Calculated properties

Crystal; Space group; Functional; Nearest-neighbour Al–O distance [Å]; Nearest-neighbour Bi–O distance [Å]
BiAlO3; R-3c, No. 167; r2SCAN; 1.91; 2.37